Simulation summary

WMo2O8 in P-3m1, -3% biaxial strain in the (0001) plane; r2SCAN+rVV10; volume: 14.9 Å³/atom
CdHgTe2 in R3m; r2SCAN meta-GGA; volume: 35.4 Å³/atom